| Crystal | Space group | System | experiment | Functional | Result |
|---|---|---|---|---|---|
| Ta<sub>16</sub>CuGe<sub>4</sub>C<sub>8</sub>Se<sub>8</sub> | R3m, rhombohedral | - | - | r²SCAN | formation energy -0.7 eV per atom |
| tantalum trialuminide (TaAl<sub>3</sub>) | Pm-3m, cubic | (1 1 1)-oriented surface | TaAl3 (phase not stated): work function 3 eV (1500 K, approximate) | r²SCAN | work function 4.5 eV |
| CoAl<sub>3</sub> | Pnma, orthorhombic | - | - | r²SCAN | volume 14 Å³ per atom |
| CH4 | I-42m | - | - | r²SCAN+rVV10 | calculated least direct gap 8.31 eV |
| Sr<sub>3</sub>Ti<sub>2</sub>Ta<sub>2</sub>O<sub>12</sub> | Pn-3m, cubic | - | - | HSE06 | magnetic moment 0.0 μB per atom |
| chalcopyrite BeGeAs<sub>2</sub> | - | (2 1 1)-oriented surface | - | r²SCAN | surface energy 1.0 J/m² |
| Li9La2Mg3As7 | P-6 | - | - | r²SCAN+rVV10 | density 3.90 g/cm³; energy above competing phases 41 meV/atom; cohesive energy 3.39 eV/atom |
| TiSi<sub>31</sub>C<sub>32</sub> | P-43m, cubic | - | - | DD-r²SCANH | calculated band gap 2.6 eV |
| Mg<sub>2</sub>PdO<sub>4</sub> | Imma, orthorhombic | - | - | r²SCAN+rVV10 | bulk modulus 157 GPa |
| LaLuB2O6 | P21/c | (010) surface | - | r²SCAN | ionization energy 6.2 eV |
| HgBe<sub>3</sub>Te<sub>4</sub> | P-43m, cubic | - | - | r²SCANh | formation energy -0.4 eV per atom |
| CdSiN2 | Pna21 | - | - | r²SCAN | density 5.91 g/cm³; energy above competing phases 17 meV/atom; cohesive energy 4.55 eV/atom |
| Ba<sub>12</sub>MoZnSn<sub>3</sub>P<sub>11</sub> | P1, triclinic | - | - | r²SCAN+rVV10 | shear modulus 21 GPa; Young's modulus 54 GPa |
| ScSbO4 | P-421m | - | - | r²SCAN+rVV10 | bulk modulus 203 GPa |
| K<sub>2</sub>NH<sub>2</sub> | C2, monoclinic | - | - | r²SCAN+rVV10 | formation energy -0.3 eV per atom |
| antifluorite dirubidium telluride | Fm-3m, cubic | - | - | r²SCAN+rVV10 | formation energy -1.2 eV per atom |
| Y<sub>3</sub>AlO<sub>6</sub> | Cmc2<sub>1</sub>, orthorhombic | (1 1 0)-oriented surface | - | r²SCAN | adsorption energy of whole H2 in r2SCAN -0.13 eV |
| Sc<sub>2</sub>HfFe<sub>5</sub>Co | R-3m, rhombohedral | - | - | r²SCAN | density 7.72 g/cm³; energy above competing phases 13 meV/atom; cohesive energy 4.96 eV/atom; states at Fermi level 0.41 per eV per atom |
| MgNb2O5 | Cmcm | - | - | r²SCAN | magnetic moment 0.0 μB per atom |
| Cs2Cu2SnSe2S2 | C2/m | - | - | r²SCAN+rVV10 | magnetic moment 0.0 μB per atom |
| Hf<sub>3</sub>SiO<sub>8</sub> | I-42m, tetragonal | - | - | HSE06 | calculated band gap 6.3 eV |
| LiV<sub>4</sub>C<sub>4</sub> | I4/mmm, tetragonal | - | - | r²SCAN | mean surface energy of the equilibrium shape 1.23 J/m²; share of the equilibrium shape on its main form of face 46 %; flatness of the equilibrium shape 1.57; elongation of the equilibrium shape 1; sphericity of the equilibrium shape 0.81; formation energy of a 5 nm particle -0.376 eV per atom |
| RbPaBr<sub>6</sub> | R-3m, rhombohedral | - | - | HSE06 | calculated band gap 3.1 eV |
| Li<sub>3</sub>SbAs<sub>2</sub>O<sub>9</sub> | P-3, trigonal | - | - | r²SCAN+rVV10 | calculated band gap 4.0 eV |